Within SCAN, monoclinic ordered FeSi1.25Ge0.75 (space group C2) is found to have an E_form of 0.00 eV per atom.